PBEsol ΔSCF on HSE06 geometries run on a-SiO2 on a-InGaZnO4, Zn atom (bonded to 4 O at 1.97 to 2.05 Å; 6.0 Å into the amorphous InGaZnO4 from the interface) in a stack (remark: atoms' shifts narrowly missed their lab check; one small model of the interface) finished: Zn 2p binding energy shift relative to the average inside the amorphous InGaZnO4 = -0.18 eV, Zn 2p BE shift due to initial-state effects, relative to the average BE inside the a-InGaZnO4 layer = -0.18 eV, final-state part of the Zn 2p CLS (vs. a-InGaZnO4 interior mean) = 0.00 eV
HSE06 (partly with r2SCAN force constants) + T-matrix and Boltzmann transport run on zinc-blende BP in F-43m, Ga on B's site, neutral, 1e20 defects/cm³ (remark: the same calculation in r2SCAN missed its lab check) finished: k_L (T = 200 K) = 283 W/(m K), k_L (T = 400 K) = 137 W/(m K), k_L (T = 600 K) = 97.8 W/(m K)
ωB97M-V/SMD//B3LYP-D4 run on first transition state of Zr-O bond breaking in the wet etching of ZrO2 by aqueous HF2⁻ (cluster model Zr(OH)2F-OZr(OH)3), 3 further explicit waters, etchant at 1 mol/L, a path on which the metal first binds the new group; at this point: Zr-F forms finished: Wiberg bond order (WBO) of the zirconium–oxygen bond to the leaving group = 0.54, IAO charge on the central Zr atom = 1.83 e, IAO-derived partial atomic charge on the O being displaced = -0.82 e, WBI of the forming Zr–F bond = 0.07
transition-state theory on optB88-vdW//r2SCAN+rVV10 run on clean Ru(0001) surface, reaction [C4H9S]* + Ru(dmpd)2 → dmpd* + [C4H9S]Ru(dmpd) (Ru(dmpd)2 = bis(2,4-dimethylpentadienyl)ruthenium) at a full inhibitor layer of butanethiol (bound by BuSH → C4H9S* + ½ H2; 5.7 per nm²), 1.57 nm² cell, gas at 10 Pa (remark: not checked against measurements; a surface atom is drawn up, over an unknown barrier; an inhibitor lifts off the surface, over an unknown barrier; from a constrained structure, not a true saddle; with estimated vibrations) finished: lg(k/s⁻¹) for the reaction starting from the adsorbed state, 250 °C = -54.3
r2SCAN meta-GGA run on zinc blende AlN with In on 16.7% of the cation sites, stress-free, one quasi-random Al40In8N48 cell (remark: not checked against measurements) finished: energy difference from the wurtzite phase, E − E_wurtzite = 34.0 meV per formula unit
r2SCAN+rVV10 run on (0001) surface of β-Si3N4 with NH2 and NH coverages of 6.0 and 6.0 nm⁻², surface N atom (bonded to 2 Si, and to Zr of the adsorbate; 1.4 Å below the adsorbate-free surface's top heavy atom) beside the adsorbed product of the step N-ZrCl3* + NH3 → N-ZrCl2(NH2)* + HCl (earlier: ZrCl4 binds at N-H and loses Cl as HCl), coverage 0.67 per nm² (remark: the product may have lower forms) finished: length of the shortest nitrogen–silicon bond = 1.69 angstrom, longest N-Si bond distance = 1.70 angstrom, length of the N-Zr bond to the adsorbed species = 2.16 angstrom
harmonic transition-state theory on rev-vdW-DF2 run on decomposition of surface-bound BHCl2 to surface-bound BHCl and chlorine adatom on W(110) (remark: this method missed its lab check on barriers) finished: log10 k_f(200 °C) in s⁻¹ = 12.3, log10 k_f(300 °C) in s⁻¹ = 12.5, log10 k_f(400 °C) in s⁻¹ = 12.6, log10 of the reverse rate constant in s⁻¹ at 300 °C, per site at unit coverages = 3.8, log10 γ at 300 °C, γ = reaction probability per gas-surface collision = 0.0
B2GP-PLYP-D3(BJ)//ωB97X-D3(BJ) run on electron-induced heterolytic cleavage of gas-phase Ca(O2CH) into the Ca cation and the O2CH anion (remark: not checked against measurements) finished: thermodynamic threshold (T = 0 K) = 7.21 eV
r2SCAN meta-GGA run on an O vacancy near the interface of amorphous HfO2 on amorphous InGaZnO4, 2.0 Å into the amorphous InGaZnO4 from interface 2, at a site bonded to 2 Ga + 1 In + 1 Zn (remark: one site in one model; one charge is only metastable; the glass itself may hold the carrier; a nearby site is lower; a lower state of another sort isn't counted; not converged with the cell's size; a lower structure may be missing; the same calculation in HSE06 missed its lab check) finished: thermodynamic transition level ε(+2/0) relative to the valence band maximum of amorphous InGaZnO4 = 2.10 eV
r2SCAN with a full core hole run on Ga2O3 in the amorphous phase, mean spectrum of 8 random O atoms, defect-free, quenched sample 3, 1 eV broadening, energy scale calibrated to ZnO's measured peak (remark: not checked against measurements; a learned potential made the glass) finished: O K-edge XAS peak cross-section (1st of 2 peaks) = 1.06 Mb, oxygen K-edge photoabsorption cross section at peak 2 of 2 = 0.88 Mb
ωB97X-D3(BJ) run on gaseous Ru(CO)(PMe3)⁺, doublet, cation of: carbonyl(trimethylphosphine)ruthenium finished: Ru Hirshfeld charge = 0.46 e, Hirshfeld charge of the carbonyl ligand = 0.01 e, Hirshfeld charge on the trimethylphosphine ligand = 0.53 e, Hirshfeld atomic spin population of ruthenium = 0.99, Hirshfeld spin density on the CO ligand = 0.00, PMe3 Hirshfeld spin population = 0.01
ωB97M-V//ωB97X-D3(BJ) run on gas-phase dissociation MoCp(NH2)2⁺ → MoCp(NH2)⁺ + NH2 (remark: not checked against measurements; a ground state's spin is unsure) finished: dissociation energy at 0 K = 3.20 eV